Computed values

When gas-phase Ir(Me-amd)(CO)2 + O -> Ir(CH3NC(CH3)NCH2)(CO)2 + OH (Me-amd: N,N'-dimethylacetamidinate) is calculated with r2SCAN-D4//ωB97X-D3(BJ) (remark: the same calculation in ωB97M-V missed its lab check on activation energies; the saddle lies below the separated products), the ΔH‡(298 K) relative to separated reactants on the triplet surface is -111.1 kJ mol⁻¹.
We ran DFT (PBEsol) on a single Si adatom on the Rh(110) surface and found that its ΔE for adatom–surface atom exchange is 0.211 eV.
When the reaction Na-O + H2 → Na-H + H-O of one molecule with one Na-O bond in amorphous Na2Si2O5 (at one 2.24 Å bond picked as typical, with the attacked Na bonded to 5 O, and the leaving O to 1 Si and 3 Na at angles of 86°, 116° and 120° to the bond) is calculated with r2SCAN+rVV10 (remark: not checked against measurements; a learned potential made the glass; other bonds change too; the search is unsure in glasses with a metal; includes a lasting rearrangement of the glass), the initial-state energy (molecule next to the bond) referenced to the free gas and the bare glass is 0.79 eV.
When an O vacancy with added 2 H near the interface of Hf0.5Zr0.5O2/SiO2 on Si(001) (first SiO2/Hf0.5Zr0.5O2 interface (no. 2), 0.1 Å into the amorphous Hf0.5Zr0.5O2) is calculated with DFT (r2SCAN) (remark: one site in one model; one charge is only metastable; includes a wider rearrangement of the stack; the same calculation in HSE06 missed its lab check), the +2/0 CTL with respect to the VBM of Si is -0.01 eV.
When an In atom (neighbours O at 2.13, 2.14, 2.17, 2.18, 2.19 and 2.23 Å; nearest metal Zn at 2.87 Å) in amorphous In-Zn oxide (In:Zn = 1:5) (defect-free, quenched sample 3) is calculated with r2SCAN ΔSCF (remark: not checked against measurements; a learned potential made the glass), the In 3d XPS binding energy shift vs. the mean over In atoms in the defect-free film is -0.52 eV.
We ran DFT (r2SCAN) on Be on B's site next to Be on B's site in BN (F-43m) (in its lowest form at each charge) (remark: not checked against measurements) and found that its relaxation volume at charge -1, Fermi level at the top of the valence band is 5.4 Å3, its relaxation volume for q = -1, EF at the CBM is 4.9 Å3, its lowest (most negative or least positive) strain derivative of the formation energy among defect orientations, (001) biaxial tension, charge state -1, Fermi level at the valence band maximum is -241 meV/%, its maximum dE_f/dε over defect orientations for biaxial tensile strain in the (001) plane, q = -1, EF at the VBM is -144 meV/%, its minimum ∂E_form/∂ε over orientations, uniaxial tension along [110] with lateral relaxation, charge state -1, Fermi level at Ev is -121 meV/% and its maximum strain derivative of the defect formation energy over orientations, uniaxial tension along [110], charge state -1, Fermi level at the VBM is -24 meV/%.
We ran r2SCAN+rVV10 on the band of the O-H stretch of OH bonded to Al (2 modes per cell) at the reacting site before the step Al-O-H* + HfCl4 → Al-O-HfCl3* + HCl (earlier: AlMe3 monomer binds at O-H and loses Me as CH4, then H2O replaces the grafted group's Me with OH, releasing CH4 (twice)) on hydroxylated (101) face of α-cristobalite SiO2 with 4.9 OH nm⁻² present as single silanols (simulation cell of 1.6 nm²) and found that its bond length averaged over the stretching bonds is 0.956 angstrom and its interatomic force constant along the bond axis, from the Cartesian Hessian is 52.0 eV/Å².
When Ca on Al's site next to Zn on Al's site in alpha-Al2O3 (R-3c) (charge -1, spin 1/2, about C1 symmetry, nucleus: O with 4 Al at 1.85 to 1.98 Å, 2.58 Å from the atom with the most spin) is calculated with r2SCAN on HSE06 geometries, the ¹⁷O NQCC is 1.96 MHz and the net spin within the atom's Voronoi cell is 0.036 electrons.
When an O atom (neighbours In at 2.11 Å (which has 5 O), In at 2.13 Å (5 O), In at 2.32 Å (5 O), In at 2.33 Å (6 O)) in amorphous indium zinc oxide with an atomic In:Zn ratio of 2:1 (quenched structure 3, no defects, broadening of 1 eV, energy axis shifted so the ZnO peak matches experiment) is calculated with r2SCAN with a full core hole (remark: not checked against measurements; a learned potential made the glass), the O K-edge XAS cross section at the maximum of the sole peak is 1.30 Mb.
When an indium dopant on a zinc site in Zn3MgSe4 (P-43m, cubic) (alloy with ordered site occupancies) is calculated with r2SCAN with HSE06 band edges (remark: a further charge may be stable; this method missed its lab check), the upper limit of the stable charge-state range is 1 e and the minimum stable charge state is 0.00 e.
We ran HISS on a pair made of a carbon interstitial and an aluminum substitutional in diamond cubic Si (μ_tot(q = 0) = 1 μB, μ_tot(q = -1) = 0 μB, q = 0 in a metastable atomic configuration) (remark: such values missed their lab check) and found that its photoluminescence linewidth at 0 K for recombination of a conduction-band electron with the defect in charge state 0 is 0.16 eV and its free-to-bound emission linewidth at 0 K (hole capture in charge state -1) is 0.16 eV.
We ran HSE06 on r2SCAN geometries on an In atom (bonded to 6 O at 2.15 to 2.28 Å) in amorphous multicomponent oxide with In, Ga and Zn cations in a mole ratio of 1:4:1 (melt-quench model no. 4, without defects) (remark: such values missed their lab check, which had only other elements; a learned potential made the glass) and found that its ¹¹⁵In nuclear quadrupole coupling constant (C_Q) is 76 MHz.